{"compound": "Ga4ZnIr3Sr2", "space_group": "P-4m2, No. 115", "method": "r²SCAN", "states at Fermi level with spin-orbit coupling [per eV per atom]": 0.47}
{"compound": "Hf2ZrGa", "space_group": "P4/mmm", "method": "r²SCAN", "states at Fermi level with spin-orbit coupling [per eV per atom]": 0.76}
{"compound": "Zr2PuN4", "space_group": "Cmcm, No. 63", "method": "r²SCAN", "states at Fermi level with spin-orbit coupling [per eV per atom]": 0.12}
{"compound": "IrCoTi2Y", "space_group": "I4mm, No. 107", "method": "r²SCAN", "states at Fermi level with spin-orbit coupling [per eV per atom]": 0.70, "cohesive energy with spin-orbit coupling [eV/atom]": 5.44}
{"compound": "Pt12MnTi3", "space_group": "P4/mmm, No. 123", "method": "r²SCAN", "states at Fermi level with spin-orbit coupling [per eV per atom]": 0.51, "cohesive energy with spin-orbit coupling [eV/atom]": 5.75}
{"compound": "PdTaTi3", "space_group": "C2/m, No. 12", "method": "r²SCAN", "states at Fermi level with spin-orbit coupling [per eV per atom]": 0.81}
{"compound": "IrCoWV", "space_group": "Pmmm, No. 47", "method": "r²SCAN", "states at Fermi level with spin-orbit coupling [per eV per atom]": 0.75, "cohesive energy with spin-orbit coupling [eV/atom]": 6.00}
{"compound": "Sn7Pd12Y2", "space_group": "P-3, No. 147", "method": "r²SCAN", "states at Fermi level with spin-orbit coupling [per eV per atom]": 0.32}
{"compound": "BiSc2S", "space_group": "R-3m, No. 166", "method": "r²SCAN", "states at Fermi level with spin-orbit coupling [per eV per atom]": 0.54}
{"compound": "Pa3CeN4", "space_group": "Cmmm, No. 65", "method": "r²SCAN", "states at Fermi level with spin-orbit coupling [per eV per atom]": 0.64}
{"compound": "NbZrTe3", "space_group": "C2/m, No. 12", "method": "r2SCAN+rVV10", "states at Fermi level with spin-orbit coupling [per eV per atom]": 0.31}
{"compound": "SnGa6In8", "space_group": "R-3, No. 148", "method": "r²SCAN", "states at Fermi level with spin-orbit coupling [per eV per atom]": 0.45}
{"compound": "Zn2IrNi9", "space_group": "P4/mmm, No. 123", "method": "r²SCAN", "states at Fermi level with spin-orbit coupling [per eV per atom]": 0.76, "cohesive energy with spin-orbit coupling [eV/atom]": 4.28}
{"compound": "PrCm5N6", "space_group": "C2/m, No. 12", "method": "r²SCAN", "states at Fermi level with spin-orbit coupling [per eV per atom]": 0.10}
{"compound": "Sr2MnPt4Ge3", "space_group": "P-4m2", "method": "r²SCAN", "states at Fermi level with spin-orbit coupling [per eV per atom]": 0.41}
{"compound": "InSnBi2", "space_group": "Fm-3m", "method": "r2SCAN+rVV10", "states at Fermi level with spin-orbit coupling [per eV per atom]": 0.69}
{"compound": "IrPt2Se6", "space_group": "C2/m, No. 12", "method": "r2SCAN+rVV10", "states at Fermi level with spin-orbit coupling [per eV per atom]": 0.31}
{"compound": "Y4InSnO", "space_group": "Cmcm", "method": "r²SCAN", "states at Fermi level with spin-orbit coupling [per eV per atom]": 0.61}
{"compound": "SnZn2AuSr", "space_group": "I4mm, No. 107", "method": "r²SCAN", "states at Fermi level with spin-orbit coupling [per eV per atom]": 0.32}
{"compound": "AmI4", "space_group": "P-1, No. 2", "method": "r2SCAN+rVV10", "states at Fermi level with spin-orbit coupling [per eV per atom]": 0.53}
{"compound": "CrAcOTe2", "space_group": "C2/m, No. 12", "method": "r²SCAN", "states at Fermi level with spin-orbit coupling [per eV per atom]": 0.14}
{"compound": "Ir2TaHf", "space_group": "P4/mmm, No. 123", "method": "r²SCAN", "states at Fermi level with spin-orbit coupling [per eV per atom]": 0.67, "cohesive energy with spin-orbit coupling [eV/atom]": 7.35}
{"compound": "CuHfB", "space_group": "Cmcm, No. 63", "method": "r²SCAN", "states at Fermi level with spin-orbit coupling [per eV per atom]": 0.23, "cohesive energy with spin-orbit coupling [eV/atom]": 5.97}
{"compound": "Ca3LaPt2", "space_group": "Pmc21", "method": "r²SCAN", "states at Fermi level with spin-orbit coupling [per eV per atom]": 0.68, "cohesive energy with spin-orbit coupling [eV/atom]": 4.20}
{"compound": "Cd2Th", "space_group": "P6/mmm, No. 191", "method": "r²SCAN", "states at Fermi level with spin-orbit coupling [per eV per atom]": 0.75}
{"compound": "Sn3Pu", "space_group": "Pm-3m, No. 221", "method": "r²SCAN", "states at Fermi level with spin-orbit coupling [per eV per atom]": 0.99}
{"compound": "Ca5Sb3O", "space_group": "I4/mcm, No. 140", "method": "r2SCAN+rVV10", "states at Fermi level with spin-orbit coupling [per eV per atom]": 0.32}
{"compound": "AlZn3Hf2", "space_group": "Pmm2, No. 25", "method": "r²SCAN", "states at Fermi level with spin-orbit coupling [per eV per atom]": 0.40, "cohesive energy with spin-orbit coupling [eV/atom]": 3.70}
{"compound": "Sc4PtSe2S", "space_group": "P2/m, No. 10", "method": "r²SCAN", "states at Fermi level with spin-orbit coupling [per eV per atom]": 0.58}
{"compound": "PtSn4-type Sn4Ir", "method": "r²SCAN", "states at Fermi level with spin-orbit coupling [per eV per atom]": 0.35}
{"compound": "AgAuZnAl", "space_group": "F-43m", "method": "r²SCAN", "states at Fermi level with spin-orbit coupling [per eV per atom]": 0.18}
{"compound": "Ca2Au3Zn4Ge", "space_group": "P-4m2", "method": "r²SCAN", "states at Fermi level with spin-orbit coupling [per eV per atom]": 0.37}